DFT results

When MnCrSnO6 [P42nm, no. 102] is calculated with r2SCAN+U, the r.m.s. amplitude of thermal vibration of Mn along the c-axis at T = 298 K is 0.049 Å, the √⟨u_⊥c²⟩ of Mn at 298 K is 0.053 Å, the r.m.s. amplitude of thermal vibration of Cr along the c-axis at T = 298 K is 0.049 Å, the √⟨u_⊥c²⟩ of Cr at 298 K is 0.056 Å, the r.m.s. amplitude of thermal vibration of Sn along the c-axis at T = 298 K is 0.049 Å and the √⟨u_⊥c²⟩ of Sn at 298 K is 0.056 Å. We ran DFT (r2SCAN) on Mg2SiO4 [Fddd, no. 70] and found that its root mean square displacement (RMSD) of Mg along the crystallographic a axis at 298 K is 0.113 Å, its rms displacement of Mg along the b axis at 298 K is 0.087 Å, its r.m.s. amplitude of thermal vibration of Mg along the c-axis at T = 298 K is 0.079 Å, its root mean square displacement (RMSD) of Si along the crystallographic a axis at 298 K is 0.065 Å, its rms displacement of Si along the b axis at 298 K is 0.059 Å and its r.m.s. amplitude of thermal vibration of Si along the c-axis at T = 298 K is 0.062 Å. We ran DFT (r2SCAN) on TmCuS2 [Pnma, no. 62] and found that its root mean square displacement (RMSD) of S along the crystallographic a axis at 298 K is 0.091 Å, its rms displacement of S along the b axis at 298 K is 0.087 Å and its r.m.s. amplitude of thermal vibration of S along the c-axis at T = 298 K is 0.091 Å. When phenakite-type Li2SeO4 is calculated with DFT (r2SCAN), the r.m.s. amplitude of thermal vibration of Li along the c-axis at T = 298 K is 0.116 Å, the √⟨u_⊥c²⟩ of Li at 298 K is 0.127 Å, the r.m.s. amplitude of thermal vibration of Se along the c-axis at T = 298 K is 0.085 Å, the √⟨u_⊥c²⟩ of Se at 298 K is 0.096 Å, the r.m.s. amplitude of thermal vibration of O along the c-axis at T = 298 K is 0.111 Å and the √⟨u_⊥c²⟩ of O at 298 K is 0.125 Å. We ran DFT (r2SCAN) on CaAgScF6 [P42nm, no. 102] and found that its r.m.s. amplitude of thermal vibration of F along the c-axis at T = 298 K is 0.140 Å and its √⟨u_⊥c²⟩ of F at 298 K is 0.169 Å. We ran DFT (r2SCAN) on Hf3Ge [P42/n, no. 86] and found that its r.m.s. amplitude of thermal vibration of Hf along the c-axis at T = 298 K is 0.076 Å, its √⟨u_⊥c²⟩ of Hf at 298 K is 0.070 Å, its r.m.s. amplitude of thermal vibration of Ge along the c-axis at T = 298 K is 0.068 Å and its √⟨u_⊥c²⟩ of Ge at 298 K is 0.069 Å. We ran DFT (r2SCAN) on ScNbSi2O8 [I-4m2, no. 119] and found that its r.m.s. amplitude of thermal vibration of Sc along the c-axis at T = 298 K is 0.059 Å, its √⟨u_⊥c²⟩ of Sc at 298 K is 0.057 Å, its r.m.s. amplitude of thermal vibration of Nb along the c-axis at T = 298 K is 0.047 Å, its √⟨u_⊥c²⟩ of Nb at 298 K is 0.050 Å, its r.m.s. amplitude of thermal vibration of Si along the c-axis at T = 298 K is 0.047 Å and its √⟨u_⊥c²⟩ of Si at 298 K is 0.056 Å. When schafarzikite-type NiSb2O4 is calculated with r2SCAN+U, the r.m.s. amplitude of thermal vibration of Ni along the c-axis at T = 298 K is 0.075 Å, the √⟨u_⊥c²⟩ of Ni at 298 K is 0.097 Å, the r.m.s. amplitude of thermal vibration of Sb along the c-axis at T = 298 K is 0.096 Å, the √⟨u_⊥c²⟩ of Sb at 298 K is 0.100 Å, the r.m.s. amplitude of thermal vibration of O along the c-axis at T = 298 K is 0.090 Å and the √⟨u_⊥c²⟩ of O at 298 K is 0.124 Å.